Calculated properties

rVV10 gives chlorine replacing tellurium (Cl<sub>Te</sub>) (site 1 of 3) in Ga<sub>8</sub>Te<sub>3</sub>Se<sub>5</sub> (Pm) (site fraction 1/6) a theoretical energy separation between the highest filled and lowest empty states of 0.000 eV. r2SCAN gives a (001) slab of CaCo<sub>4</sub>In<sub>6</sub> (I-42m) (film 9.5 angstroms in thickness) a density of electronic states g(E) within roughly 0.2 eV on either side of the Fermi level of 0.565 states/eV per atom and a maximum local spin moment of 1.722 μB. PBEsol+DMFT predicts that lithium replacing iron (Li<sub>Fe</sub>) in diiron boride (Fe<sub>2</sub>B) (I4/mcm) (site fraction 1/16) has a largest persistent d-electron local moment in the paramagnet of 0.946 μB and a maximum equal-time d-shell moment of 1.947 μB. PET-OMAD-S (machine-learned potential) gives iridium replacing silver (Ir<sub>Ag</sub>) in L12 Pt<sub>3</sub>Ag (Pm-3m) (site fraction 1/8) a ΔE<sub>sub</sub> of 0.03 eV. PBEsol gives a (100) slab of Rb<sub>2</sub>MnHgCl<sub>6</sub> (Fm-3m) (film 7.2 angstroms in thickness) (remark: not the ground state) a maximum local spin moment of 2.842 μB. PBEsol gives a neutral native phosphorus interstitial (P<sub>i</sub>) in Ca<sub>3</sub>BPO<sub>3</sub> (P6<sub>3</sub>/mmc) (48-atom cell, chemical potentials of the pure elements) a defect formation enthalpy ΔH<sub>f</sub> of 1.43 eV. HSE06 predicts that a neutral Si vacancy (site 2 of 3) in GeSi5C5Sn (P2) (24-atom cell, from the pure elements) (remark: doubtful: it includes the strain energy of another functional's geometry) has a defect formation enthalpy ΔH<sub>f</sub> of 2.53 eV. SevenNet-0 (machine-learned potential) predicts that RuRh<sub>4</sub> (I4/m) has a stiffness matrix element C44 of 67.56 GPa, a Poisson's ratio from the Hill-averaged bulk and shear moduli of 0.411, an aggregate compressional wave velocity V<sub>P</sub> of 5.050 km/s, a v<sub>t</sub> (polycrystal) of 1.962 km/s and a θ<sub>D</sub> from the mean sound velocity of 273.6 K. Experiment gives Rh0.8Ru0.2 (alloy, Fm-3m) a Debye temperature of 454.7 K (calorimetric, from 1.4 to 4.2 K data, low-temperature specific heat).